DFT results

transition-state theory on HSE06-D3(BJ)//r2SCAN+rVV10 gives tricarbonyl(trimethylenemethane)ruthenium adsorbed on a full inhibitor layer of butanethiol (bound by BuSH + F* → C4H9S* + HF; 4.2 per nm²) on fluorine-functionalized amorphous HfO₂ at a coverage of 6.7 F/nm² (1.19 nm² periodic slab model) (remark: not checked against measurements; one patch of a glass that a learned potential made; the slab has a lower form; with estimated vibrations) a molecular desorption activation energy from the local Arrhenius slope at 250 °C of 0.57 eV, a log10 of the rate constant for non-dissociative desorption in s⁻¹ at 150 °C of 10.7, a log10 of the rate constant for non-dissociative desorption in s⁻¹ at 250 °C of 12.0 and a log10 of the rate constant for non-dissociative desorption in s⁻¹ at 350 °C of 12.9.